First-principles data

Task: estimate the HISS result for an O vacancy with added 2 F near the interface of SiO2 on the polar faces of 4H-SiC (3.1 Å inside the amorphous SiO2 layer from interface 1, which it forms with the Si face ((0001)) of 4H-SiC) (remark: one site in one model; its depth differs with its charge; not checked against measurements).
Answer: E_bind(2 F) referenced to free atoms, positive for binding, q = 0 for both initial and final states 11.59 eV, binding energy (positive if bound) relative to 2 free F atoms (Fermi level at the VBM of 4H-SiC) 9.60 eV, binding energy (positive if bound) relative to 2 free F atoms (Fermi level at mid-gap of 4H-SiC) 11.59 eV and binding energy (positive if bound) relative to 2 free F atoms (Fermi level at the CBM of 4H-SiC) 11.59 eV

Q: What does r2SCAN meta-GGA give for O vacancy with 2 added F atoms near the amorphous ZrO2/amorphous Al2O3 interface (a-Al2O3 side of interface 1, d = 0.1 Å) (remark: one site in one model; the defect moves or rebonds away from this site; its depth differs with its charge; not checked against measurements)?
A: The energy released on binding 2 free F atoms, for E_F = E_CBM of amorphous ZrO2 is 12.10 eV.